Y2SnN (R-3m), (11-20) surface, 7.0 Å film
functional: DFT (LDA)
electron work function: 3.3 eV